DFT results

| Compound | System | Functional | Remark | Bader charge of V at its equilibrium site [e] | Atoms-in-molecules (AIM) volume of V at its stable site [Å3] | Local moment on the V atom at its resting site [Bohr magnetons] | Shortest interatomic distance from V after relaxation [Å] |
|---|---|---|---|---|---|---|---|
| amorphous Ir45Ta55 with one added V atom | seeded in the largest open-volume sites and relaxed, site-averaged | r2SCAN meta-GGA | a learned potential made the glass | 0.71 | 10.9 | 0.2 | 2.41 |